First-principles data

Crystal, Case, Functional, Remark, Result
diamond cubic silicon, "In-Pt pair (In_Si–Pt_Si), μ_tot(q = 0) = 1 μB, μ_tot(q = -1) = 0 μB", DD-r²SCAN + one-dimensional multiphonon theory with HSE06 coupling, "from an extrapolated curve; such values missed their lab check badly, and real capture can be far faster", direct multiphonon capture cross-section at 300 K (electron capture at charge 0) 4.6e-17 cm²
zinc-blende indium phosphide, "substitutional Ta on the In site, μ_tot(q = +2) = 0 μB, μ_tot(q = +1) = 1 μB", HSE06 + one-dimensional multiphonon theory, "other routes probably dominate; such values missed their lab check badly, and real capture can be far faster", direct multiphonon capture cross-section at 300 K (hole capture at charge +1) 1.9e-22 cm²; direct multiphonon capture cross-section at 150 K (hole capture at charge +1) 7.3e-24 cm²; direct multiphonon capture cross-section at 450 K (hole capture at charge +1) 1.4e-21 cm²; direct multiphonon capture coefficient at 300 K (hole capture at charge +1) 2.8e-15 cm³/s; activation energy of the capture cross-section near 300 K (hole capture at charge +1) 0.13 eV